Simulation summary

## Ru(Me-amd)2(CO)2 adsorbed on Ru(0001) precovered with 10.1 H per nm², 1.59 nm² cell, Me-amd: N,N'-dimethylacetamidinate
rev-vdW-DF2 results
remark: the search may have missed a lower arrangement of the layer
change in surface work function after adsorption: -1.13 eV

## bare (111)-oriented platinum surface, ordered monolayer of the carboxylic acid C7HF5O2 (R-COOH → RCOO* + ½ H2, R = pentafluorophenyl), grafting density 3.75 molecules/nm², 2 per simulation cell
optB88-vdW on rev-vdW-DF2 geometries results
remark: this kind of calculation missed its lab check; such changes were mostly too negative; noisy by about 0.05 eV
ΔΦ: -0.30 eV

## the reaction H2* → 2 H* on Mo(110) precovered with 2.3 (EtCp) per nm², 1.75 nm² cell
r2SCAN+rVV10//rev-vdW-DF2 results
remark: the same calculation in rev-vdW-DF2 missed its lab check on clean surfaces' barriers; an adsorbed state may be short-lived; it may split as it lands; the saddle has no imaginary mode on a rigid slab; the saddle is mainly another motion than the bond's breaking
activation barrier relative to the adsorbed reactant: 0.00 eV

## zircon-type hafnium(IV) silicate, titanium at the hafnium position, charge +1, spin 1/2, about C1 symmetry, nucleus: Hf with 8 O at 2.06 to 2.32 Å, 2.13 Å from the atom with the most spin
PBEsol on HSE06 geometries results
remark: the isotropic part lacks core polarization
A_iso(¹⁷⁷Hf): -11.2 MHz
¹⁷⁷Hf anisotropic hyperfine parameter b (A∥ = a + 2b): -0.38 MHz

## the reaction SiHCl3* → SiHCl2* + Cl* on Si-terminated NbSi2(10-12) precovered with 16.3 F per nm², 1.53 nm² cell
rev-vdW-DF2 results
remark: this method missed its lab check on clean surfaces' barriers; the surface itself rearranges; the layer has a lower arrangement that the search missed; the barrier may be too high, as the path starts above the reactants' lowest state; the layer rearranges into a higher form than its reference, and a lower one may exist; may include a further rebuilding of the surface
activation barrier relative to the adsorbed reactant: 4.19 eV

## amorphous oxide of In and Zn in the atomic ratio 1:2, O atom (neighbours Zn at 1.97 Å (which has 4 O), Zn at 1.97 Å (5 O), In at 2.16 Å (5 O), In at 2.21 Å (5 O); 3.61 Å from the defect) at an O vacancy (charge +2; the missing O was bonded to 2 In and 2 Zn; nearest metals Zn at 2.1 Å, Zn at 2.3 Å, In at 2.4 Å, In at 2.4 Å and Zn at 2.8 Å), 1 eV broadening applied, energy calibrant: measured ZnO peak
r2SCAN with a full core hole results
remark: not checked against measurements; a learned potential made the glass; includes a lasting rearrangement of the glass
absolute height of the 1st of 2 peaks in the oxygen K-edge absorption spectrum: 0.97 Mb
σ_abs at O K-edge peak 2 of 2: 0.50 Mb

## single W atom adsorbed on a pseudomorphic Mo bilayer on Ta(110)
RPBE results
remark: not checked against measurements; the added element's arrangement is assumed
lowest hopping diffusion barrier: 0.786 eV

## Si_C defect near the SiO2/4H-SiC(11-20) interface after nitridation of the SiO2, 2.1 Å into the 4H-SiC from interface 2, at a site bonded to 4 Si, Fermi level at the VBM of 4H-SiC, against Si and graphite
r²SCAN results
remark: one site in one model; not checked against measurements
E^f (q = +2): 4.81 eV
E^f (q = +1): 4.29 eV
E^f (q = 0): 4.29 eV

## near-interface Ge dangling bond with two Si and one Ge back-bonds at SiO2 on strain-relaxed Si0.25Ge0.75(001), 0.9 Å into the Si0.25Ge0.75 from interface 1, total charge 0, reaction: Ge-H + H′2 → Ge-H′ + HH′
RPBE results
remark: one path at one site in one model; the products have a lower arrangement; the same calculation in HSE06 missed its lab check
backward barrier: 2.12 eV
reaction energy: 0.83 eV

## 3C-gallium monophosphide, complex formed by silicon at the gallium position and silicon at the gallium position, charge +1, spin 1/2, about C2v symmetry, nucleus: P with 4 Ga at 2.34 to 2.36 Å, 5.9 Å from the atom with the most spin, mean of 2 alike
HSE06 results
remark: the isotropic part lacks core polarization
weakest principal phosphorus-31 hyperfine coupling: 83.9 MHz
³¹P hyperfine parameter Ayy (principal value of intermediate magnitude): 87.6 MHz
³¹P principal hyperfine coupling constant (largest in magnitude): 97.6 MHz

## CuCl(110), reaction Cu(PMe3)2* + Cl* → Cu vacancy + CuCl(PMe3)2(g) at a top Cu atom (originally bonded to 3 Cl), 1.60 nm² cell
ωB97M-V//r2SCAN+rVV10 results
remark: not checked against measurements; a state may be metastable; the whole slab distorted, so it may not be the real surface
ΔE_des of the etch product: 2.30 eV

## diamond cubic elemental silicon in Fd-3m, complex formed by a substitutional germanium dopant and a substitutional sulfur dopant, charge +1, spin 1/2, about C3v symmetry, nucleus: Si with 1 S at 2.34 Å and 3 Si at 2.34 to 2.37 Å, 4.19 Å from the atom with the most spin, mean of 3 alike
r2SCAN on HSE06 geometries results
net unpaired spin inside the atomic Voronoi polyhedron: 0.044 electrons